r2SCAN+rVV10 gives KIBr6 in P1, #1 a convex hull distance ΔE_hull of 28 meV atom⁻¹, an atomization energy per atom of 1.92 eV per atom, a ρ of 3.84 g/cm3 and a ΔE_f with SOC of -0.511 eV per atom.